crystal	space group	method	remark	energy of CH4's fragments side by side in RPBE [eV]
Cu3Mg2Rh (0001) surface	R-3m, #166	RPBE	on the Mg side of (0001), C next to Mg and Rh, H to Rh	0.62